At the r2SCAN (VASP, relaxed, arrangements: 3) level, O hopping along O-Si⁴⁺-O in amorphous SiO2, model B (around 1: Si-O-Si 117° and 130°) shows an energy difference for the hop (final minus initial) of -0.08 eV.
At the HSE06 (CP2K, on relaxed structures, arrangements: 3, auxiliary basis: admm-tz2p) level, the silicon atom hopping along the O-Si⁴⁺-O linkage at a thick interface between Si(001) and SiO2 (model A, around site 18, Si-O-Si bond angles of 136° and 129°) at a strain of +0.7% shows an energy difference for the hop (final minus initial) of 0.810 eV.
At the HSE06 (VASP, on relaxed structures, force limit: 0.015) level, N hopping along O-Si⁴⁺-O in amorphous SiO2, model A (around 59: Si-O-Si 133° and 174°) at +4.5% strain shows an energy difference for the hop (final minus initial) of 1.16 eV.
According to r2SCAN (VASP, relaxed, arrangements: 3), B hopping along Si⁰-Si²⁺-O at a thick rough Si(001)/SiO2 interface, model C (entry 34: Si-Si 2.36 Å, Si-O-Si 138°) has an energy difference for the hop (final minus initial) of -1.38 eV.
At the HSE06 (VASP, on relaxed structures, arrangements: 3, spin orbit: False) level, Ge hopping along O-Si⁴⁺-O at a Si(001)/SiO2 interface, model A (around 19: Si-O-Si 144° and 155°) shows an energy difference for the hop (final minus initial) of 1.24 eV.
At the r2SCAN (VASP, relaxed, arrangements: 2, mesh: 1, repeats: 1x2x1) level, phosphorus diffusing across Si³⁺–O–Si⁴⁺ bridge 4 (∠Si–O–Si = 119°) in amorphous SiO2 containing an oxygen vacancy and carrying a net charge of +1 shows an energy difference for the hop (final minus initial) of 0.580 eV.
At the hybrid DFT (HSE06) level, the Bi jump along Si(0)–Si(III)–O in Si(001)/SiO2 interface model A (entry 1, d(Si–Si) = 2.39 Å, ∠Si–O–Si = 118°) shows an energy difference for the hop (final minus initial) of 0.360 eV and a hopping barrier of 1.01 eV.
At the HSE06 (VASP, on relaxed structures, arrangements: 3) level, As hopping along Si²⁺-O-Si⁴⁺ at a Si(001)/SiO2 interface, model B (across 21: Si-O-Si 150°) at -1.2% strain shows an energy difference for the hop (final minus initial) of 0.330 eV.
According to PET-MAD (a learned potential), Pb hopping along Si⁰-Ge(for Si²⁺)-O at a Si(001)/SiO2 interface, model A (entry 20: Si-Si 2.36 Å, Si-O-Si 139°) at +2.5% strain has an energy difference for the hop (final minus initial) of -1.51 eV.